Calculated properties

crystal	system	functional	remark	result
dissociation of adsorbed SiH₂I₂ into adsorbed SiH₂I and I on the Br-covered, Si-terminated TaSi₂(10-12) surface (7.9 Br nm⁻²)	supercell area of 1.53 nm²	rev-vdW-DF2	this method missed its lab check on clean surfaces' barriers; the surface itself rearranges; the layer rearranges into a higher form than its reference, and a lower one may exist; an adsorbed state may be short-lived; the layer has a lower arrangement that the search missed; may include a further rebuilding of the surface; only an estimate, as no saddle converged	reverse barrier height, E_b,rev, from products at infinite separation on the surface 1.84 eV
NH₂* → NH* + H* over Ru(10-15) with a NH precoverage of 8.9 per nm²	supercell area of 1.35 nm²	optB88-vdW//rev-vdW-DF2	the same calculation in rev-vdW-DF2 missed its lab check on clean surfaces' barriers; the layer rearranges into a higher form than its reference, and a lower one may exist	reverse barrier height, E_b,rev, from products at infinite separation on the surface 1.22 eV
SiH₂I₂* → SiHI₂* + H* on Mo₃Si(110), Si-terminated, 3.7 PF₃ nm⁻² precoverage	supercell area of 1.35 nm²	optB88-vdW//rev-vdW-DF2	the same calculation in rev-vdW-DF2 missed its lab check on clean surfaces' barriers; the layer rearranges into a higher form than its reference, and a lower one may exist; an adsorbed state may be short-lived; the saddle is mainly another motion than the bond's breaking	reverse barrier height, E_b,rev, from products at infinite separation on the surface 0.43 eV
SiH₃Cl* → SiH₃* + Cl* over Ni-terminated δ-Ni₂Si(100) (axes b < a < c) in the presence of 13.4 Si per nm²	supercell area of 1.05 nm²	r²SCAN+rVV10//rev-vdW-DF2	the same calculation in rev-vdW-DF2 missed its lab check on clean surfaces' barriers; the surface itself rearranges	reverse barrier height, E_b,rev, from products at infinite separation on the surface 2.45 eV
the reaction CO2* → CO* + O* on Rh(111) precovered with 9.9 O per nm²	1.01 nm² cell	rev-vdW-DF2	this method missed its lab check on clean surfaces' barriers; the layer rearranges into a higher form than its reference, and a lower one may exist; the search may have missed a lower arrangement of the layer	reverse barrier height, E_b,rev, from products at infinite separation on the surface 1.13 eV
decomposition of Si₂H₆* to SiH₃SiH₂* + H* on Co/Si-terminated CoSi(100) preloaded with 1.9 (EtCp)/nm²	supercell area of 1.56 nm²	rev-vdW-DF2	this method missed its lab check on clean surfaces' barriers	reverse barrier height, E_b,rev, from products at infinite separation on the surface 0.67 eV; transition-state energy referenced to the vapour-phase reactant -2.13 eV
reaction Si3H8* → SiH3SiH2* + SiH3* on Ru/Si-terminated CsCl-type RuSi(110) precovered with 7.2 Cl per nm²	supercell area of 0.97 nm²	optB88-vdW//rev-vdW-DF2	the same calculation in rev-vdW-DF2 missed its lab check on clean surfaces' barriers; the surface itself rearranges; an adsorbate has partly split; the layer rearranges into a higher form than its reference, and a lower one may exist; only an estimate, as no saddle converged	reverse barrier height, E_b,rev, from products at infinite separation on the surface 0.66 eV
loss of one H atom from adsorbed NH₃ to the Mo(110) surface, leaving NH₂* and H*, at a CO precoverage of 12.5 per nm²	supercell area of 1.12 nm²	r²SCAN+rVV10//rev-vdW-DF2	the same calculation in rev-vdW-DF2 missed its lab check on clean surfaces' barriers	reverse barrier height, E_b,rev, from products at infinite separation on the surface 1.51 eV
Si₂H₆* → SiH₃SiH₂* + H* on the Si-terminated tetragonal MoSi₂(112) surface with 1.8 C₆H₆/nm² preadsorbed	supercell area of 1.65 nm²	optB88-vdW//rev-vdW-DF2	the same calculation in rev-vdW-DF2 missed its lab check on clean surfaces' barriers; an adsorbed state may be short-lived; DFT didn't follow the whole path	reverse barrier height, E_b,rev, from products at infinite separation on the surface 1.17 eV
formation of Al(CH₃)₂* and H* from AlH(CH₃)₂* on the Al/Ir-terminated IrAl(110) slab with Cl preadsorbed at an areal density of 7.8 nm⁻²	supercell area of 1.02 nm²	rev-vdW-DF2	this method missed its lab check on clean surfaces' barriers; the saddle has no imaginary mode on a rigid slab; the layer rearranges into a higher form than its reference, and a lower one may exist; the saddle is mainly another motion than the bond's breaking	reverse barrier height, E_b,rev, from products at infinite separation on the surface 0.60 eV
Si₃H₈* dissociation into SiH₃SiHSiH₃* and H* on the Si-terminated (112) surface of tetragonal WSi₂ with 18.5 preadsorbed W atoms per nm²	supercell area of 1.24 nm²	RPBE//rev-vdW-DF2	an adsorbate has partly split; an adsorbed state may be short-lived; the layer is metastable; only an estimate, as no saddle converged; a reactant or product has no intact minimum; the top lies below the separated reactants or products	reverse barrier height, E_b,rev, from products at infinite separation on the surface -0.30 eV
the reaction Ir(PF3)* → Ir* + PF3* on Si-terminated IrSi(011) (axes b < a < c) precovered with 10.2 P per nm²	1.57 nm² cell	rev-vdW-DF2	this method missed its lab check on clean surfaces' barriers; the surface itself rearranges; the layer rearranges into a higher form than its reference, and a lower one may exist; an adsorbed state may be short-lived	reverse barrier height, E_b,rev, from products at infinite separation on the surface 0.39 eV